Computed values

Formula, Symmetry, Method, Result
tetragonal Ti2RhAu, #139, r²SCAN, maximum spin moment within an atomic sphere 0.60 Bohr magnetons
MoCrRh4, Amm2, r²SCAN, maximum spin moment within an atomic sphere 2.62 Bohr magnetons
tetragonal MnNi2CuN, #123, r²SCAN, maximum spin moment within an atomic sphere 3.07 Bohr magnetons
tetragonal V4SiAs2, #140, r²SCAN, maximum spin moment within an atomic sphere 1.10 Bohr magnetons; mean spin splitting ⟨ΔEs⟩ of the filled bands (topmost 1 eV) 0.017 eV; average spin splitting in the lowest 1 eV of unoccupied states 0.027 eV; maximum current spin polarization 0.0 %; energy of the lowest competing magnetic order relative to the lowest altermagnetic order 29 meV per magnetic atom
hexagonal Ti6FeAs2, #189, r²SCAN, maximum spin moment within an atomic sphere 0.78 Bohr magnetons
tetragonal chromium(III) arsenate, #109, r²SCAN+U, maximum spin moment within an atomic sphere 2.35 Bohr magnetons; energy of the lowest competing magnetic order relative to the lowest altermagnetic order -1.0 meV per magnetic atom
BaNiCo2F8, P-1, r²SCAN+U, maximum spin moment within an atomic sphere 2.57 Bohr magnetons
monoclinic V6NS2, #12, r²SCAN, maximum spin moment within an atomic sphere 0.67 Bohr magnetons